| Compound | System | Method | Length of the H-Si bond being cleaved [Å] | Order of the breaking hydrogen-silicon bond from Mayer analysis | Forming Ta–Si bond length [Å] | Mayer bond order of the developing tantalum–silicon bond | Forming H–N bond length [Å] | Mayer bond order of the developing hydrogen–nitrogen bond |
|---|---|---|---|---|---|---|---|---|
| transition state of the gas-phase addition Ta((CH3)3CN)(N(CH3)2)3 + SiH4 → Ta((CH3)3CNH)(N(CH3)2)3(SiH3) | on the singlet surface | ωB97X-D3(BJ) | 1.91 | 0.36 | 2.79 | 0.64 | 1.37 | 0.32 |